Computed values

When a (11-22) grain boundary in Ru with interstitial C at site 2 is calculated with LDA (CP2K, on a learned potential's structure), the resistance-area product is 0.6066 fΩ m². We ran LDA (SIESTA, unrelaxed, basis: double-ζ polarised) on the Ru(21-30) GB and found that its resistance-area product is 0.5758 fΩ m².